Simulation summary

DD-PBE0 on HSE06 geometries gives the Mo_Ga defect in wurtzite GaN [P6₃mc] (charge +1, spin 1, about C3v symmetry, nucleus: N with 3 Ga at 1.98 Å and 1 Mo at 2.02 Å, 2.02 Å from the atom with the most spin) an isotropic part of the nitrogen-14 hyperfine tensor of -2.47 MHz, a dipolar hyperfine coupling T of ¹⁴N (A∥ = A_iso + 2T) of -1.04 MHz, a ¹⁴N NQCC of -0.23 MHz and a net spin within the atom's Voronoi cell of 0.074 electrons. r2SCAN on HSE06 geometries predicts that Hf on Al's site next to Zn on Al's site in wurtzite AlN [P63mc] (charge +1, spin 1/2, about Cs symmetry, nucleus: N with 4 Al at 1.89 to 1.90 Å, 2.92 Å from the atom with the most spin) (remark: in a test radical the isotropic part was over 25% off the all-electron value) has an isotropic part of the nitrogen-14 hyperfine tensor of 3.72 MHz and a dipolar hyperfine coupling T of ¹⁴N (A∥ = A_iso + 2T) of 2.96 MHz.